Simulation summary

1. gas-phase dissociation AlH(NMe2) → Al(NMe2) + H: r²SCAN-D4//ωB97X-D3(BJ) (remark: not checked against measurements) dissociation energy at 0 K 1.99 eV
2. gas-phase dissociation Ni(CO)2(PMe3) → Ni(CO)2 + PMe3: ωB97M-V//ωB97X-D3(BJ) (remark: not checked against measurements) dissociation energy at 0 K 1.47 eV